{"formula": "orthorhombic Cs5HBr4", "sg": "Fmmm", "xc": "DD-r2SCANH", "calculated widest DOS gap near the Fermi level EF [eV]": 5.471, "calculated E_gap (HOMO-LUMO) [eV]": 5.471}
{"formula": "β-selenium(IV) oxide", "case": "H-for-O substitution (site 3 of 3), 1 in every 16 substituted", "xc": "rVV10", "remark": "doubtful", "calculated widest DOS gap near the Fermi level EF [eV]": 1.219}